First-principles data

We ran r²SCAN on PBEsol geometries on random substitution of molybdenum by argon in molybdenum (Mo) [Im$\bar{3}$m] (defect-to-lattice-site ratio 6.0:100) and found that its rough share of the projected density of states at the Fermi level (on Mo) is 98 % and its rough share of the projected density of states at the Fermi level (on Ar) is 2 %.
When the etch step (*Ge)2(*GeH)Ge(NH2) + HF(g) → (*Ge)2GeF(NH2) + *GeH2 (HF breaking the Ge-Ge dimer bond) on germanium (100) surface in the 2×1 reconstruction with one hydrogen atom at each end of every dimer (lateral cell size: 1.28 nm²) is calculated with transition-state theory on rev-vdW-DF2//r²SCAN+rVV10 (remark: r2SCAN+rVV10 missed its lab check on barriers; a higher saddle may lie on the way), the log10 of the rate of crossing the barrier in s⁻¹ (from the gas at 1 Torr, per free site, 250 °C) is -3.1, the log10 of the rate of crossing the barrier in s⁻¹ (from the gas at 1 Torr, per free site, 600 °C) is -0.4, the log10 of the rate constant of crossing the barrier in s⁻¹ (from the adsorbed state, 25 °C) is -9.6, the log10 of the rate constant of crossing the barrier in s⁻¹ (from the adsorbed state, 250 °C) is 0.3 and the log10 of the rate constant of crossing the barrier in s⁻¹ (from the adsorbed state, 600 °C) is 5.6.
We ran r²SCAN ΔSCF on r²SCAN+rVV10 geometries on a surface In atom (bonded to 4 O; 1.2 Å below the adsorbate-free surface's top heavy atom) beside the adsorbed product of the step O-H* + O-ZnEt* → (O)2Zn* + C2H6 (earlier: ZnEt2 binds at O-H and loses Et as C2H6) on InGaZnO$_4$ (amorphous, 6.9 surface OH per nm²) (surface coverage 0.86 nm⁻²) (remark: its lab check passed, but had no case like this; one small patch, and a learned potential made the glass; the surface is metastable, as it has a lower form; the product may have lower forms) and found that its core-level In 3d5/2 binding-energy shift (relative to the substrate's own line) is 0.69 eV, its initial-state part of the In 3d5/2 shift (relative to the substrate's own line) is 0.45 eV and its final-state (screening) part of the In 3d5/2 shift (relative to the substrate's own line) is 0.24 eV.
We ran r2SCAN on the recoil ejection of O from the surface of fluorinated anatase TiO2(001), with 4.7 terminal F per nm² (O atom 0.91 Å below the topmost atom, with 2 O-Ti bonds to the surface, recoil along the outward surface normal, 1.28 nm² cell, 0 K) (remark: not checked against measurements) and found that its frozen-atom removal energy (to take neutral O far away with every atom frozen) is 8.85 eV.
When N on C's site next to P on Si's site in 4H-SiC [P63mc] (4H polytype, charge 0, Cs symmetry, local vibrational mode: the 3rd highest of 3, mostly of atoms other than the defect's P and N, in a phonon gap) is calculated with r2SCAN (remark: its lab check passed, but had no case like this), the harmonic wavenumber is 678 cm-1.
When Ni$_{\mathrm{i}}$ in cubic yttrium oxide (using elemental reference phases for the atomic chemical potentials) is calculated with rev-vdW-DF2 with HSE06 band edges (remark: a lower state may be missing; not checked against measurements), the formation energy with Fermi level in mid gap is 2.76 eV and the most stable charge with Fermi level in mid gap is 1 e.
When the gas-phase reaction CH3CH2N(CH3)CH3 → N(CH3)2 + C2H5 is calculated with a collision-limit estimate on ωB97M-V//PBE0-D3(BJ) with Lindemann falloff (remark: not checked against measurements), the log10 of an upper bound on the rate constant in s⁻¹ (300 °C, in 100 Pa of N2) is -9.0.
When an In atom (bonded to 5 O; to 6 O without the defect; 2.67 Å from the defect) at an O vacancy (charge +2; the missing O was bonded to 3 In and 1 Zn; nearest metals Zn at 2.4 Å, In at 2.4 Å, In at 2.5 Å, In at 2.7 Å and In at 2.9 Å) in amorphous phase of In-Ga-Zn-O with 1:3:6 cation stoichiometry is calculated with r2SCAN (remark: such values missed their lab check, which had only other elements; a learned potential made the glass; includes a lasting rearrangement of the glass), the quadrupole coupling C_Q of ¹¹⁵In is 252 MHz and the field-gradient asymmetry η is 0.62.